Relaxed structures from a DFT study of interstitial F at the Frank partial of vacancy type in Si (Fd-3m)

They can include metastable forms and reference structures, such as a clean host or a free molecule. Learned potentials proposed many of the starting structures, and made any amorphous part.

The defect in the dipole's cell (FSi616, charge +1), relaxed in r2SCAN:
617
Lattice="21.269 -20.057 -2.2998 19.0102 20.057 1.6686 0 0 15.3992" pbc="T T T"
Si 31.864 -7.067 -0.555
Si 34.043 -6.067 -0.587
Si 34.058 -3.675 -0.603
Si 29.558 -3.245 -0.588
Si 36.287 -2.794 -0.622
Si 22.998 -13.386 -0.362
Si 23.025 -11.035 -0.365
Si 29.716 -10.603 -0.447
Si 25.253 -10.17 -0.395
Si 25.279 -7.814 -0.393
Si 20.737 -7.296 -0.357
Si 27.469 -6.829 -0.432
Si 20.728 -4.989 -0.353
Si 27.476 -4.464 -0.412
Si 22.929 -4.213 -0.362
Si 18.597 -1.133 -0.366
Si 18.444 -17.277 -0.335
Si 20.716 -16.523 -0.346
Si 20.742 -14.173 -0.34
Si 16.188 -13.315 -0.3
Si 16.2 -10.952 -0.293
Si 18.483 -10.337 -0.328
Si 18.497 -8.018 -0.336
Si 14.02 -6.872 -0.292
Si 14.036 -4.539 -0.329
Si 16.342 -4.166 -0.344
Si 22.759 -1.933 -0.291
Si 11.76 -9.699 -0.189
Si 11.73 -7.313 -0.162
Si 24.868 -1.11 -0.218
Si 7.357 -6.044 -0.083
Si 24.858 1.159 -0.123
Si 7.392 -3.628 -0.043
Si 9.662 -2.88 -0.048
Si 2.821 -0.381 0.042
Si 27.142 1.387 0.034
Si 7.313 0.441 0.129
Si 9.549 -0.345 0.241
Si 30.745 0.34 1.064
Si 32.975 -0.441 1.198
Si 30.739 -3.922 1.336
Si 32.913 -2.883 1.307
Si 13.18 -1.363 1.276
Si 39.708 -0.38 1.303
Si 37.462 0.396 1.282
Si 30.725 -6.345 1.375
Si 15.458 -1.136 1.433
Si 30.625 2.91 1.367
Si 32.891 3.663 1.372
Si 32.924 6.086 1.412
Si 26.371 -13.259 1.537
Si 26.397 -10.884 1.525
Si 28.579 -9.89 1.485
Si 28.613 -7.503 1.482
Si 24.121 -7.14 1.54
Si 26.301 -3.866 1.537
Si 15.436 1.129 1.529
Si 28.539 7.401 1.518
Si 28.516 9.777 1.531
Si 21.864 -17.287 1.576
Si 24.122 -16.488 1.568
Si 17.32 -14.122 1.616
Si 24.142 -14.126 1.561
Si 19.597 -13.421 1.589
Si 19.623 -11.082 1.591
Si 21.877 -10.316 1.564
Si 15.109 -10.09 1.64
Si 21.895 -7.983 1.564
Si 15.106 -7.745 1.626
Si 17.396 -7.239 1.592
Si 17.417 -4.941 1.581
Si 24.114 -4.813 1.556
Si 19.635 -4.225 1.575
Si 12.966 -3.649 1.594
Si 19.61 -1.919 1.567
Si 21.753 -1.148 1.629
Si 17.544 1.95 1.605
Si 26.259 6.913 1.618
Si 24.08 10.985 1.618
Si 24.095 13.346 1.625
Si 12.835 -10.638 1.713
Si 26.072 -1.575 1.711
Si 21.708 1.152 1.679
Si 17.361 4.228 1.679
Si 23.943 4.19 1.665
Si 12.777 4.419 1.739
Si 26.246 4.576 1.655
Si 19.56 5.007 1.671
Si 19.549 7.313 1.677
Si 14.994 7.803 1.714
Si 21.786 8.042 1.658
Si 15.026 10.162 1.714
Si 21.8 10.36 1.65
Si 17.253 11.041 1.685
Si 17.283 13.393 1.681
Si 19.537 14.187 1.661
Si 19.566 16.537 1.668
Si 21.838 17.293 1.66
Si 8.411 -6.982 1.828
Si 10.657 -6.36 1.788
Si 10.662 -3.943 1.836
Si 23.852 1.918 1.781
Si 12.804 6.796 1.753
Si 10.568 10.587 1.767
Si 3.978 -3.549 1.91
Si 6.247 -2.796 1.898
Si 3.996 2.801 1.943
Si 10.695 3.145 1.932
Si 6.232 3.66 1.934
Si 6.242 6.053 1.909
Si 8.421 7.05 1.877
Si 6.196 -0.385 2.028
Si 27.686 0.132 2.023
Si 3.959 0.409 1.979
Si 10.568 0.682 2.223
Si 29.721 -0.675 2.941
Si 12.608 -0.115 3.143
Si 34.087 0.402 3.145
Si 34.051 -3.66 3.237
Si 29.587 -3.148 3.239
Si 36.284 -2.791 3.227
Si 36.322 -0.397 3.192
Si 31.867 -7.067 3.297
Si 34.04 -6.056 3.261
Si 34.034 2.819 3.276
Si 36.303 3.571 3.262
Si 29.618 3.976 3.338
Si 29.717 -10.604 3.403
Si 27.479 -6.8 3.416
Si 27.507 -4.422 3.431
Si 16.454 -1.899 3.377
Si 14.228 1.584 3.449
Si 29.623 6.402 3.39
Si 31.867 7.029 3.353
Si 18.441 -17.277 3.511
Si 20.714 -16.522 3.503
Si 20.743 -14.172 3.509
Si 22.999 -13.383 3.488
Si 16.185 -13.319 3.548
Si 23.028 -11.032 3.484
Si 18.48 -10.34 3.521
Si 25.257 -10.161 3.455
Si 18.495 -8.021 3.513
Si 25.288 -7.802 3.456
Si 20.734 -7.298 3.493
Si 20.723 -4.992 3.498
Si 14.035 -4.543 3.52
Si 16.34 -4.167 3.505
Si 22.923 -4.217 3.49
Si 18.597 -1.135 3.482
Si 18.55 1.165 3.533
Si 25.173 7.777 3.549
Si 25.171 10.122 3.535
Si 27.44 10.69 3.471
Si 16.198 -10.956 3.556
Si 14.018 -6.876 3.556
Si 22.753 -1.937 3.558
Si 24.861 -1.116 3.631
Si 20.693 1.937 3.595
Si 27.317 3.675 3.577
Si 13.977 3.868 3.638
Si 20.653 4.242 3.593
Si 16.166 4.819 3.615
Si 22.869 4.964 3.59
Si 16.162 7.145 3.631
Si 22.886 7.262 3.58
Si 18.386 7.995 3.606
Si 18.405 10.327 3.605
Si 13.885 10.878 3.646
Si 20.657 11.1 3.58
Si 13.914 13.253 3.637
Si 20.684 13.439 3.582
Si 16.139 14.133 3.61
Si 22.959 14.144 3.558
Si 16.16 16.497 3.604
Si 18.417 17.299 3.595
Si 11.758 -9.708 3.655
Si 11.728 -7.32 3.686
Si 24.837 1.15 3.73
Si 11.669 7.487 3.691
Si 11.706 9.875 3.686
Si 7.355 -6.039 3.765
Si 7.391 -3.625 3.806
Si 9.662 -2.88 3.802
Si 9.562 6.32 3.8
Si 2.821 -0.38 3.892
Si 0.574 0.394 3.869
Si 27.114 1.384 3.89
Si 7.367 2.876 3.862
Si 9.55 3.89 3.85
Si 7.313 0.441 3.979
Si 9.549 -0.345 4.091
Si 30.739 0.36 4.924
Si 32.97 -0.432 5.041
Si 13.182 -1.363 5.125
Si 37.458 0.395 5.13
Si 30.722 -6.328 5.217
Si 30.735 -3.894 5.168
Si 32.914 -2.871 5.157
Si 39.705 -0.38 5.153
Si 30.62 2.904 5.22
Si 32.887 3.657 5.216
Si 28.579 -9.884 5.333
Si 28.615 -7.495 5.327
Si 15.46 -1.136 5.282
Si 32.921 6.078 5.258
Si 28.551 7.358 5.338
Si 21.864 -17.286 5.425
Si 24.122 -16.488 5.418
Si 24.143 -14.126 5.41
Si 19.597 -13.421 5.438
Si 26.371 -13.257 5.386
Si 19.623 -11.082 5.44
Si 26.398 -10.881 5.373
Si 21.877 -10.315 5.413
Si 21.895 -7.983 5.412
Si 17.395 -7.24 5.441
Si 24.122 -7.139 5.388
Si 17.415 -4.942 5.431
Si 24.119 -4.812 5.403
Si 19.632 -4.226 5.425
Si 26.308 -3.864 5.379
Si 12.966 -3.65 5.443
Si 19.605 -1.92 5.416
Si 15.437 1.129 5.379
Si 28.521 9.749 5.369
Si 17.319 -14.122 5.463
Si 15.108 -10.09 5.488
Si 15.105 -7.746 5.475
Si 21.747 -1.149 5.478
Si 21.7 1.151 5.532
Si 17.546 1.949 5.454
Si 17.361 4.227 5.529
Si 23.947 4.186 5.513
Si 26.251 4.569 5.502
Si 19.56 5.006 5.521
Si 26.264 6.905 5.466
Si 19.548 7.312 5.526
Si 21.785 8.041 5.507
Si 21.8 10.36 5.5
Si 17.253 11.041 5.535
Si 24.079 10.984 5.466
Si 24.094 13.346 5.474
Si 17.284 13.393 5.531
Si 19.537 14.187 5.511
Si 19.566 16.537 5.518
Si 21.838 17.293 5.51
Si 12.834 -10.639 5.561
Si 10.657 -6.361 5.635
Si 26.065 -1.577 5.562
Si 23.842 1.916 5.635
Si 12.777 4.417 5.588
Si 12.806 6.793 5.601
Si 14.995 7.802 5.564
Si 15.027 10.161 5.564
Si 10.569 10.587 5.619
Si 8.411 -6.982 5.67
Si 10.662 -3.943 5.684
Si 6.247 -2.797 5.748
Si 8.421 7.05 5.727
Si 3.978 -3.549 5.759
Si 3.959 0.409 5.829
Si 3.996 2.801 5.793
Si 10.695 3.144 5.781
Si 6.232 3.66 5.784
Si 6.242 6.053 5.759
Si 6.196 -0.385 5.879
Si 27.682 0.124 5.868
Si 10.569 0.681 6.073
Si 29.717 -0.68 6.787
Si 36.32 -0.396 7.042
Si 12.609 -0.116 6.993
Si 34.084 0.402 6.992
Si 31.87 -7.073 7.131
Si 34.042 -6.057 7.108
Si 34.053 -3.66 7.082
Si 29.589 -3.153 7.086
Si 36.284 -2.791 7.076
Si 34.032 2.818 7.121
Si 36.302 3.571 7.111
Si 29.717 -10.604 7.249
Si 16.455 -1.897 7.228
Si 29.618 3.975 7.19
Si 29.623 6.402 7.237
Si 31.866 7.029 7.197
Si 22.999 -13.383 7.338
Si 23.028 -11.031 7.333
Si 25.257 -10.161 7.303
Si 25.288 -7.802 7.304
Si 20.734 -7.298 7.341
Si 27.479 -6.801 7.263
Si 20.724 -4.992 7.346
Si 27.506 -4.423 7.278
Si 22.923 -4.217 7.336
Si 18.597 -1.134 7.333
Si 14.229 1.584 7.298
Si 27.44 10.691 7.303
Si 18.443 -17.276 7.359
Si 20.716 -16.522 7.353
Si 20.743 -14.171 7.358
Si 16.187 -13.315 7.396
Si 16.199 -10.953 7.404
Si 18.481 -10.338 7.37
Si 18.495 -8.02 7.362
Si 14.019 -6.873 7.404
Si 14.035 -4.54 7.369
Si 16.341 -4.166 7.355
Si 22.746 -1.938 7.407
Si 18.549 1.165 7.385
Si 20.691 1.937 7.449
Si 27.318 3.669 7.429
Si 20.654 4.242 7.443
Si 22.871 4.963 7.437
Si 22.887 7.262 7.427
Si 25.174 7.775 7.394
Si 25.171 10.121 7.382
Si 20.657 11.1 7.43
Si 20.684 13.439 7.431
Si 22.959 14.144 7.407
Si 18.416 17.3 7.445
Si 11.759 -9.7 7.501
Si 11.729 -7.315 7.534
Si 24.852 -1.117 7.479
Si 13.977 3.867 7.488
Si 16.166 4.818 7.464
Si 16.162 7.144 7.481
Si 11.671 7.483 7.539
Si 18.387 7.995 7.456
Si 11.71 9.87 7.533
Si 18.405 10.327 7.455
Si 13.885 10.88 7.494
Si 13.914 13.257 7.482
Si 16.139 14.134 7.459
Si 16.159 16.498 7.451
Si 7.357 -6.044 7.613
Si 24.835 1.149 7.581
Si 9.563 6.318 7.649
Si 7.392 -3.628 7.655
Si 9.662 -2.881 7.651
Si 2.821 -0.38 7.742
Si 0.574 0.394 7.717
Si 27.115 1.376 7.734
Si 7.368 2.875 7.712
Si 9.55 3.889 7.699
Si 7.314 0.441 7.829
Si 9.549 -0.346 7.94
Si 30.731 0.345 8.775
Si 32.966 -0.439 8.887
Si 30.747 -3.935 8.996
Si 32.914 -2.883 9.006
Si 13.181 -1.363 8.975
Si 39.706 -0.38 9.003
Si 37.459 0.396 8.977
Si 30.73 -6.355 9.055
Si 15.459 -1.136 9.132
Si 30.624 2.913 9.077
Si 32.889 3.665 9.06
Si 32.921 6.086 9.104
Si 26.371 -13.259 9.235
Si 26.397 -10.884 9.222
Si 28.579 -9.891 9.18
Si 28.615 -7.504 9.172
Si 24.121 -7.141 9.236
Si 26.302 -3.87 9.224
Si 15.435 1.129 9.23
Si 28.538 7.4 9.161
Si 28.515 9.776 9.208
Si 21.864 -17.287 9.275
Si 24.122 -16.489 9.267
Si 17.321 -14.116 9.312
Si 24.142 -14.127 9.259
Si 19.599 -13.419 9.288
Si 19.624 -11.08 9.289
Si 21.878 -10.315 9.262
Si 15.114 -10.08 9.336
Si 21.895 -7.983 9.261
Si 15.109 -7.737 9.324
Si 17.399 -7.235 9.29
Si 17.418 -4.938 9.28
Si 24.114 -4.814 9.25
Si 19.636 -4.223 9.275
Si 12.966 -3.65 9.293
Si 19.608 -1.918 9.268
Si 21.75 -1.147 9.331
Si 17.544 1.95 9.306
Si 26.261 6.908 9.314
Si 21.801 10.36 9.349
Si 24.08 10.985 9.314
Si 24.095 13.346 9.323
Si 12.839 -10.62 9.409
Si 26.048 -1.585 9.411
Si 21.705 1.153 9.384
Si 17.361 4.227 9.379
Si 23.947 4.189 9.364
Si 12.777 4.417 9.438
Si 26.251 4.57 9.35
Si 19.56 5.006 9.37
Si 19.549 7.313 9.376
Si 14.994 7.802 9.413
Si 21.786 8.042 9.355
Si 15.027 10.161 9.412
Si 17.253 11.041 9.385
Si 17.283 13.393 9.38
Si 19.537 14.187 9.361
Si 19.565 16.537 9.367
Si 21.838 17.293 9.36
Si 8.412 -6.983 9.523
Si 10.658 -6.36 9.485
Si 10.662 -3.943 9.534
Si 23.848 1.918 9.488
Si 12.805 6.794 9.452
Si 10.571 10.583 9.46
Si 3.978 -3.55 9.609
Si 6.248 -2.798 9.598
Si 3.996 2.801 9.642
Si 10.695 3.144 9.631
Si 6.232 3.66 9.633
Si 6.242 6.053 9.607
Si 8.421 7.05 9.575
Si 6.197 -0.386 9.728
Si 27.666 0.112 9.72
Si 3.959 0.408 9.678
Si 10.568 0.68 9.922
Si 29.683 -0.821 10.556
Si 12.608 -0.116 10.843
Si 34.087 0.406 10.829
Si 34.057 -3.676 10.924
Si 29.578 -3.245 10.909
Si 36.285 -2.793 10.926
Si 36.323 -0.396 10.89
Si 31.866 -7.069 10.988
Si 34.043 -6.068 10.956
Si 34.038 2.828 10.961
Si 36.309 3.574 10.961
Si 29.59 4.107 10.975
Si 31.871 7.052 11.039
Si 29.716 -10.604 11.1
Si 27.473 -6.825 11.111
Si 27.486 -4.457 11.123
Si 16.455 -1.897 11.078
Si 14.227 1.584 11.149
Si 29.608 6.496 11.065
Si 18.443 -17.277 11.211
Si 20.716 -16.523 11.202
Si 20.742 -14.173 11.208
Si 22.998 -13.386 11.187
Si 16.206 -13.291 11.248
Si 23.025 -11.035 11.183
Si 18.49 -10.329 11.22
Si 25.254 -10.168 11.153
Si 18.501 -8.012 11.213
Si 25.281 -7.812 11.153
Si 20.739 -7.293 11.192
Si 20.728 -4.987 11.197
Si 14.036 -4.539 11.22
Si 16.342 -4.165 11.205
Si 22.928 -4.213 11.187
Si 18.597 -1.134 11.184
Si 18.549 1.166 11.235
Si 25.174 7.781 11.243
Si 25.171 10.125 11.232
Si 27.44 10.69 11.158
Si 16.208 -10.933 11.255
Si 14.02 -6.872 11.256
Si 22.751 -1.933 11.261
Si 24.859 -1.111 11.337
Si 20.691 1.938 11.299
Si 27.314 3.683 11.287
Si 13.977 3.868 11.338
Si 20.653 4.243 11.292
Si 16.166 4.819 11.314
Si 22.869 4.966 11.286
Si 16.162 7.145 11.33
Si 22.887 7.264 11.278
Si 18.387 7.995 11.306
Si 18.405 10.327 11.305
Si 13.885 10.877 11.342
Si 20.657 11.1 11.279
Si 13.915 13.253 11.328
Si 20.684 13.439 11.281
Si 16.138 14.133 11.308
Si 22.96 14.144 11.257
Si 16.16 16.497 11.3
Si 18.416 17.299 11.295
Si 11.76 -9.699 11.355
Si 11.73 -7.313 11.386
Si 24.855 1.156 11.432
Si 11.669 7.486 11.389
Si 11.707 9.875 11.382
Si 7.357 -6.044 11.465
Si 7.392 -3.628 11.506
Si 9.662 -2.881 11.501
Si 9.55 3.89 11.549
Si 9.562 6.319 11.499
Si 2.822 -0.381 11.591
Si 0.575 0.393 11.567
Si 27.141 1.383 11.589
Si 7.368 2.876 11.561
Si 7.313 0.441 11.679
Si 9.549 -0.345 11.79
Si 30.749 -0.184 12.603
Si 33.049 -0.486 12.743
Si 13.181 -1.363 12.825
Si 37.46 0.395 12.828
F 30.422 1.629 12.831
Si 30.722 -6.348 12.917
Si 30.724 -3.92 12.87
Si 32.927 -2.924 12.858
Si 39.707 -0.381 12.852
Si 30.647 3.428 12.946
Si 32.97 3.726 12.921
Si 28.578 -9.892 13.032
Si 28.61 -7.506 13.027
Si 15.459 -1.136 12.983
Si 32.937 6.145 12.96
Si 28.541 7.395 13.042
Si 21.864 -17.287 13.125
Si 24.122 -16.489 13.117
Si 24.142 -14.127 13.109
Si 19.599 -13.419 13.138
Si 26.371 -13.26 13.085
Si 19.624 -11.08 13.14
Si 26.395 -10.885 13.073
Si 21.879 -10.315 13.113
Si 21.896 -7.982 13.112
Si 17.401 -7.234 13.141
Si 24.123 -7.141 13.087
Si 17.419 -4.937 13.131
Si 24.118 -4.812 13.102
Si 19.637 -4.222 13.125
Si 26.31 -3.871 13.078
Si 12.966 -3.65 13.144
Si 19.608 -1.917 13.118
Si 15.435 1.129 13.079
Si 28.517 9.775 13.07
Si 17.321 -14.117 13.166
Si 15.116 -10.078 13.19
Si 15.111 -7.736 13.176
Si 21.75 -1.146 13.182
Si 21.709 1.154 13.231
Si 17.543 1.95 13.155
Si 17.36 4.228 13.229
Si 23.942 4.192 13.213
Si 26.243 4.586 13.201
Si 19.56 5.007 13.22
Si 26.26 6.92 13.166
Si 19.549 7.313 13.226
Si 21.786 8.042 13.206
Si 21.8 10.361 13.199
Si 17.253 11.04 13.234
Si 24.08 10.985 13.166
Si 24.095 13.346 13.174
Si 17.283 13.393 13.23
Si 19.538 14.186 13.211
Si 19.566 16.537 13.217
Si 21.838 17.293 13.209
Si 12.842 -10.617 13.266
Si 10.658 -6.36 13.337
Si 26.072 -1.58 13.26
Si 23.852 1.921 13.334
Si 12.777 4.419 13.288
Si 12.804 6.795 13.302
Si 14.994 7.803 13.263
Si 15.026 10.162 13.263
Si 10.569 10.586 13.314
Si 8.412 -6.982 13.375
Si 10.662 -3.943 13.385
Si 6.248 -2.798 13.448
Si 8.421 7.05 13.425
Si 3.978 -3.55 13.459
Si 3.96 0.408 13.528
Si 3.996 2.801 13.492
Si 10.695 3.145 13.481
Si 6.232 3.66 13.483
Si 6.242 6.053 13.457
Si 6.197 -0.386 13.578
Si 27.697 0.115 13.569
Si 10.568 0.681 13.772
Si 29.674 -0.824 14.555
Si 36.329 -0.398 14.743
Si 12.607 -0.115 14.693
Si 34.093 0.4 14.708
Si 34.041 2.824 14.838
Si 36.311 3.572 14.813
Si 16.455 -1.897 14.928
Si 31.875 7.057 14.913
Si 14.227 1.584 14.999
Si 29.597 4.111 14.97
Si 29.613 6.499 14.971
Si 27.44 10.69 15.016
Si 18.55 1.166 15.083
Si 20.693 1.938 15.146
Si 27.306 3.689 15.124
Si 20.652 4.244 15.142
Si 22.868 4.966 15.139
Si 22.886 7.264 15.128
Si 25.172 7.782 15.098
Si 25.171 10.126 15.084
Si 20.657 11.1 15.13
Si 20.684 13.439 15.131
Si 22.96 14.144 15.107
Si 18.417 17.299 15.144
Si 13.977 3.868 15.188
Si 16.165 4.819 15.164
Si 16.161 7.146 15.181
Si 11.669 7.487 15.239
Si 18.387 7.995 15.156
Si 11.706 9.875 15.234
Si 18.405 10.327 15.155
Si 13.885 10.878 15.194
Si 13.914 13.254 15.182
Si 16.138 14.133 15.158
Si 16.16 16.497 15.151
Si 9.562 6.32 15.349
Si 0.574 0.393 15.417
Si 7.368 2.876 15.411
Si 9.55 3.891 15.399
